Computed values

At the optB88-vdW level, RbLaSe2 [R-3m] shows a calculated minimum direct band gap of 2.614 eV.

At the HSE06 level, Ge₃SSeTe(010) [Cm, #8] (5.9 Å film) shows a calculated minimum direct band gap of 1.103 eV.

At the HSE06 level, Ca₂LaTaO₆(010) [C2/m, #12] (5.9 Å film) shows a calculated minimum direct band gap of 3.934 eV.

According to optB88-vdW, the (100) surface of Rb5H3Cl2 [C2/m] (12.5 Å film) has a calculated minimum direct band gap of 2.932 eV.